HSE06@PBE gives a 2D sheet of SnF₄ (space group I4/mmm) (1-layer-thick film) a computed direct band gap of 6.792 eV. DFT-PBE gives chromium substituting for tungsten (next to 12 Al) in W₂CuAl₅ (space group Cmmm) (12.5% Cr doping, +1.6% biaxial strain in the (110) plane) a unit-cell edge length a of 5.322 Å, a unit-cell parameter b of 5.435 Å, a c of 8.382 Å, an average distance from the dopant site to its 12 nearest neighbors of 2.806 Å and a ΔV_atom/V_atom of -0.218 %. DFT-PBE predicts that β-Si₃N₄(0001) surface (4.4 Å thick film) has an IP of 5.8 eV. MACE-MPA-0 (machine-learned potential) predicts that Fe₅Rh₄Co (space group P4/m) has a stiffness matrix element C44 of 115.1 GPa and a Voigt-Reuss-Hill Poisson ratio ν_VRH of 0.343. PET-MAD-S 1.6 (machine-learned potential) gives ordered Ga₀.₈Al₀.₂Sb (space group R3m) a bulk modulus B of 49 GPa. DFT-PBEsol predicts that a neutral germanium vacancy (site 3 of 3) in SiGe₃N₄O₂ (space group P1) (30-atom simulation cell) (remark: doubtful: the moment doesn't fit the electron count, so bands are partly filled on this k-mesh) has a net spin magnetic moment per cell of 2.926 Bohr magnetons and a largest atomic spin magnetic moment of 0.648 Bohr magnetons. LDA (VWN) gives the (001) surface of rock-salt HfN (space group Fm-3m) (6.8 Å film) (remark: doubtful: it includes the strain energy of another functional's geometry) a surface energy of 1.9 J m-2. GFN1-xTB (tight binding) predicts that ordered AlP₀.₅As₀.₅ (space group Cm) has a vt (polycrystal) of 3.271 km/s and a θD from the mean sound velocity of 391.1 K. DFT-PBE predicts that ordered NbAs₀.₅P₀.₅(010) surface (space group Imm2) (5.2 Å thick film) has a density of states N(E) averaged over approximately EF ± 0.2 eV of 0.940 states/eV per atom. PET-OMAD-S (machine-learned potential) predicts that a neutral titanium antisite on the silicon site (site 3 of 4) in TiTaSi₄ (space group Amm2) (30-atom cell, chemical potentials of the pure elements) has a formation energy of 0.6 eV. DFT-PBEsol predicts that Ti₃SeS₂(010) surface (space group Cm) (9.8 Å thick film) has a density of states N(E) averaged over approximately EF ± 0.2 eV of 0.801 states/eV per atom. PET-OMat-S+D3(BJ) (machine-learned potential) predicts that PbCd5Se5Te (space group Cm) has a mean atomic volume of 30 Å³/atom.